Computed values

Task: estimate the r2SCAN result for Cu3Al5 [C2/m] (at 4 GPa).
Answer: density of states N(E) averaged over approximately EF ± 0.2 eV 0.306 states/eV per atom

Task: estimate the SCAN result for orthorhombic Ba₂CuO₃ [Immm, #71] (biaxial ε∥ = +1.2%, (001) plane).
Answer: atomic volume 17 Å³/atom

Q: What does r²SCAN+rVV10 give for cubic Kr [Fm3̄m, #225] (under 4 GPa)?
A: The hole effective mass (harmonic mean over directions) is 1.112 m0.

Task: estimate the PBEsol result for FePt2Ga [I4/mmm].
Answer: a-axis length 3.900 Å, c 7.326 Å, crystal density 15.37 g cm⁻³ and avg. NN distance rNN 2.675 Å